DFT results

| formula | space group | functional | average Pd BEC [e] | largest principal refractive index |
|---|---|---|---|---|
| PdP4S5 | Pbca | derived from perturbation theory for the dielectric response (r2SCAN) | -2.75 | 2.62 |